[HSE] SnCaSrO₄ (Cmcm, #63) (remark: doubtful: the cell and its end members may not have kept one structure): energy of mixing from Sr2SnO4 and Ca2SnO4 in the I4/mmm structure = 9.943 meV/atom